First-principles data

When the (100) surface of LaRuNiAs2 (P4/nmm) (4.2 Å film) is calculated with DFT-PBEsol, the work function Φ is 4.12 eV.
We ran DFT-r2SCAN on the (001) surface of LaFeSi2 (Cmcm) (10.0 Å film) (remark: doubtful) and found that its work function Φ is 3.60 eV.
When a (010)-oriented surface of Fe-Ir-Rh compound FeIr4Rh3 (C2/m) (6.7 Å film) is calculated with DFT-PBEsol, the work function Φ is 4.78 eV.
When a (0001)-oriented surface of Ni-Cu-Al compound Ni3Cu2Al (P-3m1) (12.3 Å film) is calculated with DFT-PBEsol, the work function Φ is 4.99 eV.
When a (001)-oriented surface of titanium arsenide TiAs (P213) (10.0 Å film) is calculated with DFT-HSE06, the work function Φ is 4.31 eV.
When a (101)-oriented surface of Mg-Hf-Ir compound MgHf2Ir3 (P4/mmm) (9.0 Å film) is calculated with DFT-HSE06, the work function Φ is 3.57 eV.
We ran DFT-PBEsol on the (110) surface of Mn2FeAs (F-43m) (10.0 Å film) (remark: doubtful) and found that its work function Φ is 4.56 eV.
When the (101) surface of Ta5Mo2 (I4/mmm) (9.6 Å film) is calculated with HSEsol, the work function Φ is 3.87 eV.
We ran DFT-r2SCAN on a (010)-oriented surface of Sc-Ni-Zn compound Sc3NiZn2 (Cmmm) (13.7 Å film) and found that its work function Φ is 3.93 eV.
We ran HISS on a (010)-oriented surface of titanium copper oxide TiCu3O4 (Cm) (7.3 Å film) and found that its work function Φ is 6.29 eV.
When a (100)-oriented surface of barium indium phosphide BaInP (Pnma) (11.4 Å film) is calculated with DFT-PBEsol, the work function Φ is 3.54 eV.
When a (110)-oriented surface of Co-Ag-Cu compound CoAgCu (C2/m) (10.1 Å film) is calculated with DFT-PBEsol, the work function Φ is 4.23 eV.
When the (101) surface of Hf2CN (I41/amd) (8.1 Å film) is calculated with DFT-HSE06, the work function Φ is 2.19 eV.
We ran DFT-r2SCAN on a (10-10) slab of barium yttrium sulfide Ba2YS3 (about 14 Å thick (on the ordered crystal's own axes), with Sr for the outermost Ba) and found that its work function Φ is 3.09 eV.
We ran DFT-HSE06 on a (010) film of PdZn5 (about 12 Å thick) and found that its work function Φ is 4.33 eV.
We ran MS-PBEl on the (010) surface of Ag2Te3 (Immm) (4.3 Å film) and found that its work function Φ is 3.99 eV.
We ran r2SCAN+SOC on the (001) surface of ZrPdSb (Pnma) (15.8 Å film) and found that its work function Φ is 3.72 eV.
When a (001)-oriented surface of Ba-Pd-Sn compound BaPdSn (P213) (7.1 Å film) is calculated with DFT-PBEsol, the work function Φ is 3.27 eV.
When a 2D slab of Hf3VS2Se6 (Cm) (1 layer) is calculated with r2SCAN+D3(BJ)-ATM, the work function Φ is 5.85 eV.
When a (10-10) slab of molybdenum gallium carbide Mo2GaC (about 8 Å thick, with Sn for the outermost Ga) is calculated with DFT-PBEsol, the work function Φ is 4.32 eV.
We ran HISS on a (010)-oriented surface of Sc-Ir-Ag compound Sc6IrAg5 (Cmmm) (21.4 Å film) and found that its work function Φ is 3.79 eV.
When the (100) Sr2CuO2ClI surface (I4mm) (5.9 Å film) is calculated with BEEF-vdW, the work function Φ is 4.47 eV.
We ran DFT-PBEsol on the (110) surface of Hf4MnFe3 (P4/mmm) (6.6 Å film) and found that its work function Φ is 4.35 eV.
When a (100)-oriented surface of Ti-Ru-Fe compound Ti6RuFe (I4/mmm) (10.6 Å film) is calculated with DFT-HSE06, the work function Φ is 4.16 eV.
When a (100)-oriented surface of Fe-Rh-Pd compound Fe3RhPd2 (Cmmm) (7.5 Å film) is calculated with DFT-PBEsol, the work function Φ is 4.71 eV.
We ran WC on a (100)-oriented surface of Mg-Pd-Ga compound MgPdGa (I4mm) (6.5 Å film) and found that its work function Φ is 3.48 eV.
When a (110)-oriented surface of Hf-Ir-Co-In compound HfIrCoIn (F-43m) (4.5 Å film) is calculated with DFT-r2SCAN (remark: doubtful), the work function Φ is 4.05 eV.
When the (10-10) surface of Ti3Ru2Sn3 (P-62m) (6.3 Å film) is calculated with TM, the work function Φ is 4.30 eV.
We ran DFT-r2SCAN on a (10-11)-oriented surface of Ta-Ru compound Ta6Ru7 (R-3m) (8.7 Å film) and found that its work function Φ is 4.11 eV.
We ran DFT-r2SCAN on a (010) slab of Cr-Rh compound CrRh2 (about 14 Å thick ({10-10} on the underlying hexagonal axes), with Ir for the outermost Rh) and found that its work function Φ is 5.52 eV.
We ran DFT (LDA) on a (101)-oriented surface of Mg-Sc-Al compound MgSc4Al5 (P4/mmm) (6.2 Å film) and found that its work function Φ is 3.88 eV.
We ran DFT-HSE06 on a (110)-oriented surface of Sc-Pd-Zn compound Sc5Pd4Zn (P4/mmm) (9.2 Å film) and found that its work function Φ is 3.59 eV.